First-principles data

| Crystal | System | Functional | Remark | Reaction free energy at 25 °C [kJ/mol] |
|---|---|---|---|---|
| HF + ZrF3(OSi(OH)3) → Si(OH)4 + ZrF4 (in water) | 1 mol dm⁻³ in pure water, undissociated forms, no explicit solvent | ωB97M-V/C-PCM//B3LYP-D4 | checked against only a few measurements | -31.5 |
| the aqueous reaction H2O2 + GeH(OH)(SiH3)2 → H2O + GeH(OOH)(SiH3)2 | undissociated molecules at 1 mol/L in pure water, no explicit solvent | ωB97M-V/C-PCM//B3LYP-D4 | checked against only a few measurements | 3.0 |